According to r2SCAN+rVV10, a lone Rh adatom at a square-microfaceted A step on Ru(0001) (remark: this method missed its lab check on metal adatoms; the slab's magnetism may be an artefact) has an adsorption energy at the base of the step, with respect to an isolated atom (negative means binding) of -6.024 eV.